{"formula": "TiTa2NbC4", "sg": "#160", "xc": "PBE", "B0 [GPa]": 297}